Computed values

Formula	Space group	System	Functional	Remark	Electronic density of states near the Fermi level (within about 0.4 eV) [states/eV per atom]
CaRuPd2Ga4	R-3m	neutral gallium-on-palladium antisite, 32-atom host supercell	TM	-	0.368
Mg6RhIn2	P31m	aluminum substituting for indium, sublattice concentration 1/12	PBEsol	doubtful	0.377
HfPdGe	P63mc	neutral Hf vacancy, 36-atom cell	HSE06	-	0.295
MgScPt4Si2	Amm2	-	PBEsol	-	0.299